DFT results

Within DFT-PBEsol, Ti substituting for Zr in ZrTa2C3 (P-3m1) (1 in 4) is found to have a density of states within about 0.4 eV of the Fermi level of 0.308 states/eV per atom.

The (001) surface of rocksalt silver monochloride (8.2 Å thick film) was studied in DFT-PBEsol, where its electron affinity equals 4.4 eV. When AgCl (Fm-3m) is measured, the electron affinity is 3 eV.